DFT results

formula  symmetry  system  method  remark  result
Ta4ZnGaC2  P-6m2  -  HSE06  doubtful: it includes the strain energy of another functional's geometry  energy of formation -0.58 eV per atom
TaNi  P4/nmm, tetragonal  -  r²SCAN+SOC  -  density of states within about 0.4 eV of the Fermi level 0.513 states/eV per atom
CoPt4Ni3Si4  Pm, monoclinic  neutral vacancy on the Si sublattice (next to 2 Co, 4 Ni and 3 Pt), 24-atom host supercell  optB88-vdW  -  density of states within about 0.4 eV of the Fermi level 0.609 states/eV per atom
Sr2IrGa2  C2/m, monoclinic  neutral interstitial Ga, 30-atom host supercell  HSE06  -  density of states within about 0.4 eV of the Fermi level 0.509 states/eV per atom
Ag4SnSb  P4/mmm, tetragonal  -  r2SCAN  -  lattice constant a 3.780 Å; lattice constant c 8.567 Å; density 9.116 g/cm³; mean distance to the nearest neighbour 2.842 Å; shortest distance between two atoms 2.829 Å
TiNiSb  F-43m  (110) surface, 6.2 Å film  PBEsol  -  surface energy 1.33 J/m²
Hf2FeCu  Fm-3m, cubic  -  PET-OMat-S (machine-learned potential)  -  energy of formation -0.21 eV per atom
La3YO6  R-3  Pb substituting for Y (site 1 of 2), 1 in 4  SCAN+rVV10  -  net spin moment of the cell 1 μB; largest spin moment on one atom 0.269 μB
TiRuNiAl  F-43m, cubic  Mn-for-Ni substitution, 1-in-8 replacement  PBEsol  -  density of states within about 0.4 eV of the Fermi level 0.583 states/eV per atom
ScZr2ZnN  P4/mmm, tetragonal  neutral O interstitial, 30-atom host supercell  r²SCAN+D3(BJ)  -  density of states within about 0.4 eV of the Fermi level 0.497 states/eV per atom
(101)-oriented Hf2Ti4In2C surface  I4/mmm, tetragonal  4.9 Å thick film  HSE06  doubtful: it includes the strain energy of another functional's geometry  surface energy 1.70 J/m²
ScRh6Ga5  C2/m, monoclinic  neutral vacancy on the Rh sublattice (next to 7 Ga, 6 Rh and 1 Sc), 36-atom host supercell  HSE06  -  density of states within about 0.4 eV of the Fermi level 0.224 states/eV per atom